rocksalt potassium chloride(001) (slab thickness = 6.2 Å) was studied in PBE+D3(BJ) (remark: doubtful: it includes the strain energy of another functional's geometry), where its specific surface energy equals 0.22 J/m². As measured, the (001) surface of KCl (Fm-3m) has a surface energy of 0.11 J/m² (single crystal, (001) face, 298 K, in air, cleavage).
Within PET-OMAD-S (machine-learned potential), trigonal HgZnSeTe in P3m1 (remark: without LO-TO splitting) is found to have a highest-frequency Γ mode without LO–TO splitting of 176 cm^-1.
Within MACE-MPA-0 (machine-learned potential), the neutral point defect $\mathrm{Cu_{i}}$ in monoclinic GeSi$_{2}$ in C2/m (supercell of 36 atoms, under germanium-rich conditions) is found to have a formation energy of 1.25 eV.
A 2D slab of NiS (nickel(II) sulfide) was studied in DFT (LDA), where its theoretical band-gap energy equals 0.00 eV.
A neutral H interstitial in Ba4ICl7 in Pm (24-atom cell) was studied in PBEsol+D3(BJ), where its total spin moment m$_{s}$ of the cell equals 1 Bohr magnetons.
cubic Mg$_{4}$SnSiO$_{8}$ in F$\bar{4}$3m was studied in DFT-PBE, where its theoretical band-gap energy equals 3.22 eV.
Within DFT-PBE, the (100) surface plane of monoclinic YTaO$_{4}$ (yttrium tantalate) in P2$_{1}$ (slab thickness = 5.1 Å) is found to have a CBM depth below vacuum of 3.77 eV.
Within PBE+D3(BJ), a 2D slab of monoclinic BiSbTe$_{3}$ in C2/m (1-layer-thick film) is found to have a CBM depth below vacuum of 4.24 eV.
Within DFT-PBE, the (100) surface plane of tetragonal MgSb$_{2}$O$_{6}$ (magnesium antimonate) in P4$_{2}$/mnm (slab thickness = 4.7 Å) (remark: doubtful: it includes the strain energy of another functional's geometry) is found to have a specific surface energy of 1.12 J/m².
The point defect $\mathrm{Ge_{Pb}}$ in rocksalt lead selenide (1/16 substitution) was studied in PET-OMat-S (machine-learned potential), where its substitution energy equals 0.84 eV.
tetragonal GaAlN$_{2}$ in P4/mmm was studied in DFT-PBEsol, where its V/N equals 8.9 Å³ per atom.
Within PBE+D3(BJ), the point defect $\mathrm{Br_{Se}}$ in CdI2-type tin diselenide (1/18 substitution) (remark: doubtful) is found to have a substitution energy of -0.75 eV.
Within PET-OMAD-S (machine-learned potential), the neutral point defect $\mathrm{V_{Mo}}$ (next to 8 Mo) in tetragonal Mo$_{3}$Re in P4/mmm (supercell of 32 atoms, under rhenium-rich conditions) is found to have a formation energy of 2.36 eV.
rhombohedral Si$_{2}$CGe(11$\bar{2}$0) in R3m (slab thickness = 6.9 Å) was studied in DFT-PBEsol (remark: doubtful: it includes the strain energy of another functional's geometry), where its specific surface energy equals 0.74 J/m².
rhombohedral GaAlNP(11$\bar{2}$0) in R3m (slab thickness = 3.5 Å) was studied in DFT-PBEsol (remark: doubtful: it includes the strain energy of another functional's geometry), where its specific surface energy equals 0.57 J/m².
Within PW91, trigonal Nb$_{2}$CN(11$\bar{2}$0) in P3m1 (slab thickness = 8.1 Å) is found to have a density of states within about 0.2 eV of the Fermi energy of 0.541 states/eV per atom.
The point defect $\mathrm{Ta_{Nb}}$ (site 2 of 2) in rhombohedral Nb$_{2}$Si$_{3}$C$_{5}$ in R3m (doped with 25% tantalum) was studied in DFT-PBEsol, where its density of states within about 0.4 eV of the Fermi energy equals 0.342 states/eV per atom.
The (001) surface of ZnPt in P213 (4.9 Å film) was studied in DFT-PBE, where its electron work function equals 4.85 eV.
monoclinic Hf$_{3}$VO$_{8}$ in C2/m was studied in DFT-r2SCAN (remark: doubtful: it includes the strain energy of another functional's geometry), where its ΔH$_{f}$ equals -3.53 eV atom⁻¹.
Within r2SCAN+D3(BJ), a 2D slab of tetragonal Bi$_{2}$OS$_{2}$ in P4/nmm (1-layer-thick film) is found to have a cleaving energy of 0.62 J/m².
A 2D slab of CdI2-type platinum dioxide (4 layers thick) was studied in LDA (VWN), where its conduction-band effective mass equals 0.90 mₑ.
Within DFT-PBEsol, monoclinic AlCu in P2$_{1}$/m is found to have a density of states within about 0.4 eV of the Fermi energy of 0.226 states/eV per atom.
A 2D slab of monoclinic WMo$_{2}$S$_{6}$ in Cm (1-layer-thick film) was studied in r2SCAN+D3(BJ), where its ΔH$_{f}$ equals -0.97 eV atom⁻¹.
Within BLYP, the point defect $\mathrm{Sn_{Sb}}$ in tetragonal In$_{2}$SbBi in P4mm (doped with 25% tin) is found to have a density of states within about 0.4 eV of the Fermi energy of 0.419 states/eV per atom.
The neutral point defect $\mathrm{Ge_{Si}}$ (next to 4 Si) in trigonal SiGe in P$\bar{3}$m1 (biaxially strained by -1.2% in the (0001) plane, supercell of 32 atoms, silicon-rich) was studied in DFT-PBEsol, where its formation energy equals -0.03 eV.
The neutral point defect $\mathrm{V_{Si}}$ (site 2 of 2) in tetragonal HfZrSi$_{2}$O$_{8}$ in I$\bar{4}$ (24-atom supercell, referenced to the pure elements) was studied in DFT-PBEsol, where its formation energy equals 14.25 eV.
trigonal GaAlAs$_{2}$(11$\bar{2}$0) in P3m1 (slab thickness = 6.0 Å) was studied in DFT-PBEsol, where its CBM depth below vacuum equals 4.59 eV.
Within DFT-PBEsol, monoclinic Na$_{6}$ZnSn$_{2}$ in C2/m is found to have a shortest interatomic distance of 2.562 Å.
Within DFT-PBE, the (110) surface of TiWRh2 in P4/mmm (9.8 Å film) is found to have a specific surface energy of 2.56 J/m².
Within DFT-PBEsol, orthorhombic PtCu$_{4}$(001) in Immm (slab thickness = 13.0 Å) is found to have a density of states within about 0.2 eV of the Fermi energy of 0.407 states/eV per atom.
cubic CrFeCoSi(110) in F$\bar{4}$3m (slab thickness = 4.0 Å) was studied in PET-OMat-S (machine-learned potential), where its specific surface energy equals 2.07 J/m².
Within DFT-PBE, monoclinic NbW$_{3}$Ti$_{2}$C$_{6}$(010) in C2/m (slab thickness = 9.2 Å) is found to have an electron work function of 4.26 eV.